First-principles data

Formula	Case	Theory	Remark	Bare-substrate work function [eV]
bare Cu(110) surface	ordered monolayer of the amine C18H39N (R-NH2 → RNH2*, R = octadecyl), 1-molecule cell, 3.72 molecules/nm²	BEEF-vdW on rev-vdW-DF2 geometries	not checked against measurements	4.66
bare θ-TaN(0001), Ta termination	ordered monolayer of the amine C8H19N (R-NH2 → RNH2*, R = octyl), 2-molecule cell, 5.38 molecules/nm²	optB88-vdW on rev-vdW-DF2 geometries	not checked against measurements; noisy by about 0.05 eV	5.27
adsorbate-free TiN(100)	ordered monolayer of the thiol C6H5F9S (R-SH → RS* + ½ H2, R = 1H,1H,2H,2H-perfluorohexyl), 1-molecule cell, 2.8 molecules/nm²	optB88-vdW on rev-vdW-DF2 geometries	not checked against measurements; noisy by about 0.05 eV	3.20
bare Ti(0001) surface	ordered monolayer of the thiol C10H5F17S (R-SH → RS* + ½ H2, R = 1H,1H,2H,2H-perfluorodecyl), 1-molecule cell, 3.37 molecules/nm²	BEEF-vdW on rev-vdW-DF2 geometries	not checked against measurements; r2SCAN+rVV10's magnetism here may be an artefact	4.53
bare Ir(111)	ordered monolayer of the thiol C2H6S (R-SH → RS* + ½ H2, R = ethyl), 5.24 molecules per nm², 1 per cell	r²SCAN+rVV10 on rev-vdW-DF2 geometries	not checked against measurements	5.64
adsorbate-free NiAl(110)	ordered monolayer of the phosphonic acid C10H6F17O3P (R-PO(OH)2 → RPO3H* + ½ H2, R = 1H,1H,2H,2H-perfluorodecyl), 1-molecule cell, 2.89 molecules/nm²	optB88-vdW on rev-vdW-DF2 geometries	not checked against measurements; noisy by about 0.05 eV	4.90
bare RuO2(110)	ordered monolayer of the phosphonic acid C18H39O3P (R-PO(OH)2 → RPO3H* + H*, R = octadecyl, H* on a surface anion), 2.55 molecules per nm², 1 per cell	r²SCAN+rVV10 on rev-vdW-DF2 geometries	not checked against measurements; r2SCAN+rVV10's magnetism here may be an artefact	5.61
bare W(110) surface	ordered monolayer of the carboxylic acid C13H23F3O2 (R-COOH → RCOO* + ½ H2, R = 12,12,12-trifluorododecyl), 1-molecule cell, 4.72 molecules/nm²	r²SCAN+rVV10 on rev-vdW-DF2 geometries	not checked against measurements	5.02